DFT results

Q: What does r²SCAN give for Sc7Ta2N7 in R3m (remark: the magnetic order is undecided)?
A: The maximum atomic magnetic moment μ_max is 0.13 μ_B, the Js is 0.03 T and the magnitude of the spin polarisation of the Fermi-level density of states is 3 %.

Task: estimate the r²SCAN result for tetragonal Ag3Fe3Ga2Se8 in #81.
Answer: maximum atomic magnetic moment μ_max 3.43 μ_B, Js 0.00 T, magnitude of the spin polarisation of the Fermi-level density of states 0.00 % and energy advantage of parallel spin alignment over the best alternative arrangement -99 meV per magnetic atom

Q: What does r²SCAN+rVV10 give for tetragonal LiNiVO4 (lithium nickel vanadate) in #91?
A: The maximum atomic magnetic moment μ_max is 1.59 μ_B, the Js is 0.00 T and the energy advantage of parallel spin alignment over the best alternative arrangement is -2 meV per magnetic atom.

Q: What does r²SCAN give for monoclinic CuTiTeO6 in #5?
A: The maximum atomic magnetic moment μ_max is 0.71 μ_B, the Js is 0.00 T and the energy advantage of parallel spin alignment over the best alternative arrangement is -13 meV per magnetic atom.